crystal & symmetry & system & theory & theoretical band gap [eV] \\
\hline
Co$_2$GeSi (100) & No. 4 & 9.1 Å thick layer & PBE & 0.0 \\